First-principles data

crystal; system; method; remark; net charge on the attacked Zr by Bader partitioning [e]; Bader charge on the leaving O atom [e]; net Bader charge on the reacting molecule's S [e]; atoms-in-molecules (AIM) net charge of the transferred hydrogen [e]
ZrO2 (amorphous); reaction Zr-O + H2S → Zr-SH + H-O of one molecule with one Zr-O bond, transition-state structure, one representative bond of initial length 2.18 Å between the attacked Zr (bound to 7 O) and the departing O (bound to 3 Zr, at 102° and 103° to the bond); r2SCAN+rVV10; "a learned potential made the glass; other bonds change too; the attacked bond doesn't fully break; a higher saddle may lie on the way"; 2.62; -1.23; -0.35; 0.28